Computed values

Q: What does hybrid DFT (HSE06) give for a Zr atom (bonded to 4 O at 1.96 to 2.12 Å; 2.0 Å from the defect's centre; 0.7 Å into the amorphous ZrO2 from the interface) at an O vacancy (charge 0; 1.1 Å into the amorphous Al2O3 from the interface) in a stack of ZrO₂ on Al₂O₃ (both amorphous) (remark: one small model of the interface)?
A: The ground-state IAO charge of Zr is 1.50 e.